Simulation summary

Compound & Space group & System & Functional & Mean Si 2p3/2 binding energy with a core hole [eV] & Range of the Si 2p3/2 binding energies over the sites [eV] \\
\hline
Ga$_2$Si$_2$O$_7$ & #14 & element: Si & r²SCAN, with a core hole & 99.56 & 0.00 \\